First-principles data

With DFT (LDA), we obtain for SrCaSn2O6 [Fm-3m] (remark: doubtful: the cell and its end members may not have kept one structure) an energy of mixing from SrSnO3 and CaSnO3 in the Pm-3m structure of 1.075 meV/atom.